Calculated properties

SrMgLaIn (space group P4mm, tetragonal) by PBEsol → ΔH_f -0.28 eV atom⁻¹
Cd5SSe3Te (space group R3m, rhombohedral) by LDA → volume 27.3 Å³ per atom
MnCo3Se4 (space group P-43m, cubic) by PBEsol → calculated band gap 0.00 eV
ScTa3 (space group P6_3/mmc, hexagonal) by PBEsol → volume 19.1 Å³ per atom
Cs2K2Cd4AsP3 (space group Cm, monoclinic), 2 GPa by CHGNet 0.3.0 (machine-learned potential) → lowest zone-center optical phonon frequency (negative if imaginary) -30.19 cm^-1
NiPd5GeSi2 (space group Amm2) by HSE06 → calculated band gap 0.00 eV
TiNiIrSn (space group I-4m2, tetragonal) by SevenNet-0 (machine-learned potential) → lowest zone-center optical phonon frequency (negative if imaginary) 68.00 cm^-1
TaNbW2Mo8 (space group P-1, triclinic), +1.2% equibiaxial strain in (100) by PBEsol (remark: without LO-TO splitting) → highest phonon wavenumber at q = 0 (without LO–TO splitting) 270 cm^-1